| Formula | Space group | Functional | Remark | Magnetic moment per atom [μB/atom] |
|---|---|---|---|---|
| As7 Re3 | #229 | DFT-PBEsol | - | 0.00 |
| Ir1 Mn2 Pt1 | #123 | DFT-PBE | - | 0.00 |
| O13 Pb3 V4 | #143 | DFT (r2SCAN) | - | 0.00 |
| Na4 O1 S4 U1 | #87 | DFT (r2SCAN) | - | 0.00 |
| Au1 Ba1 Bi1 Li1 P1 | #129 | DFT (r2SCAN) | - | 0.00 |
| H1 Rh3 Ta1 | #221 | DFT (r2SCAN) | - | 0.00 |
| As2 La1 Ni1 Rh1 | #129 | DFT (r2SCAN) | - | 0.00 |
| As2 Lu3 Ru3 Si1 | #189 | DFT (r2SCAN) | - | 0.00 |
| K2CdZnSb2 | Pmma | r2SCAN+rVV10 | - | 0.00 |
| Be1 C1 Ca1 | #187 | DFT (r2SCAN) | - | 0.00 |
| NaTa4O6 | P4/mmm | r2SCAN+rVV10 | - | 0.00 |
| B3 V2 | #63 | DFT (r2SCAN) | - | 0.00 |
| Nb1 O6 Sb1 Sr2 | #146 | DFT (r2SCAN) | - | 0.00 |
| P1 W1 | #109 | DFT (r2SCAN) | - | 0.00 |
| La5RhCuAl | Amm2 | DFT-PBE | - | 0.00 |
| As2 Ca4 Ga2 S3 | #164 | DFT (r2SCAN) | - | 0.00 |
| CaIn4P4 | P-3m1 | DFT (r2SCAN) | - | 0.00 |
| LuGeF7 | P212121 | DFT (r2SCAN) | - | 0.00 |
| Hf1 N2 Sn1 | #160 | DFT-PBE | - | 0.00 |
| Ag2PbGeS4 | Ama2 | hybrid DFT (HSE06) | - | 0.00 |
| Br5 Cl1 Ge1 | #5 | rev-vdW-DF2 | - | 0.00 |
| As1 Ba1 F1 Zn1 | #129 | r2SCAN+rVV10 | - | 0.00 |
| wolframite InTaO<sub>4</sub> | #13 | r2SCAN+rVV10 | - | 0.00 |
| B1 C1 Co1 Y1 | #129 | DFT (r2SCAN) | - | 0.00 |
| Zn2Al2SbN5 | C2 | DFT (r2SCAN) | - | 0.00 |
| Ge1 O4 Rb2 Sr1 | #11 | DFT (r2SCAN) | - | 0.00 |
| C2 N4 Pb1 Sr1 | #166 | DFT (r2SCAN) | - | 0.00 |
| K2 Na1 Sb1 Se4 | #121 | r2SCAN+rVV10 | - | 0.00 |
| Li1 N3 Si2 | #36 | BEEF-vdW | - | 0.00 |
| LaSc5Zn6 | P4/mmm | DFT (r2SCAN) | - | 0.00 |
| La2 Sb3 Yb2 | #199 | DFT (r2SCAN) | the magnetic order is undecided | 0.11 |
| BaInTeF | P4/nmm | r2SCAN+rVV10 | - | 0.00 |